Calculated properties

* C₆H₁₂MnN₈O₄ (space group P-1): r2SCAN+rVV10 mean phonon frequency (Mn) 191 cm-1, mean phonon frequency (C) 845 cm-1, mean phonon frequency (O) 429 cm-1, mean phonon frequency (N) 685 cm-1, mean phonon frequency (H) 1639 cm-1
* La3Ni4Ga2 (space group C2/m): DFT-r2SCAN mean phonon frequency (La) 84 cm-1, mean phonon frequency (Ni) 134 cm-1, mean phonon frequency (Ga) 150 cm-1
* BaAg₂TiS₄ (space group I222): DFT-r2SCAN mean phonon frequency (Ag) 71 cm-1, mean phonon frequency (Ba) 75 cm-1, mean phonon frequency (Ti) 267 cm-1, mean phonon frequency (S) 219 cm-1
* Cs₂Li₂GeO₄ (space group P-1): DFT-r2SCAN mean phonon frequency (Cs) 69 cm-1, mean phonon frequency (Li) 423 cm-1, mean phonon frequency (Ge) 286 cm-1, mean phonon frequency (O) 392 cm-1